Calculated properties

Task: estimate the r2SCAN+rVV10 result for Cs5Cd3F11 (space group P4/mmm, No. 123).
Answer: magnetic moment per atom 0.00 μB per atom

Q: What does r2SCAN meta-GGA give for Al4C2SeS (space group I-4)?
A: The magnetic moment per atom is 0.00 μB per atom.